Simulation summary

| Compound | Symmetry | Case | Method | Remark | Result |
|---|---|---|---|---|---|
| WCa₄O₇ | P2₁ | (001) surface plane | the study of a molecule's splitting in DFT (r2SCAN, on a path from the gas that only a learned potential relaxed) | on (001) | barrier to splitting gaseous H2 in r2SCAN 0 eV |
| RuP | P2₁3 | (111) surface plane | r²SCAN | on the Ru side of (111), with the saddle 0.52 eV below the gas | barrier to splitting gaseous H2 in r2SCAN 0 eV |
| Sn₂AlCuAs₄ | I4̄2m | (112) surface plane | r²SCAN | on the As side of (112), nearest to As | barrier to splitting gaseous H2 in r2SCAN 0.33 eV; transition-state energy for splitting H2 in r2SCAN 0.33 eV |
| VSrBa₂O₄N | P2₁/c | (100) surface plane | r²SCAN | on (100), next to Ba and O | barrier to splitting gaseous H2 in r2SCAN 0.09 eV; barrier to splitting adsorbed H2 in r2SCAN 0.21 eV; transition-state energy for splitting H2 in r2SCAN 0.09 eV; energy of H2's fragments side by side in r2SCAN -0.28 eV |
| CdAg₂SiSe₂S₂ | C2 | (100) surface plane | r²SCAN | on (100), nearest to Ag and S | barrier to splitting gaseous H2 in r2SCAN 1.48 eV; energy of H2's fragments side by side in r2SCAN 1.38 eV; transition-state energy for splitting H2 in r2SCAN 1.48 eV |
| SnRhLi | Cmcm | (010) surface plane | r²SCAN | on (010), next to Sn | barrier to splitting gaseous H2 in r2SCAN 1.25 eV; barrier to splitting adsorbed H2 in r2SCAN 1.33 eV; transition-state energy for splitting H2 in r2SCAN 1.25 eV; energy of H2's fragments side by side in r2SCAN 0.54 eV |
| Mg₃Y₆O₂N₂Se₆F₂ | P1̄ | (2̄12) surface plane | r²SCAN | on (−212), next to N and Y | barrier to splitting gaseous H2 in r2SCAN 0.23 eV; barrier to splitting adsorbed H2 in r2SCAN 0.38 eV; transition-state energy for splitting H2 in r2SCAN 0.23 eV; energy of H2's fragments side by side in r2SCAN -0.16 eV |
| TiCl₄ | P2₁/c | (100) surface plane | r²SCAN | on (100), nearest to Cl and Ti | barrier to splitting gaseous H2 in r2SCAN 1.81 eV; transition-state energy for splitting H2 in r2SCAN 1.81 eV; energy of H2's fragments side by side in r2SCAN 1.76 eV |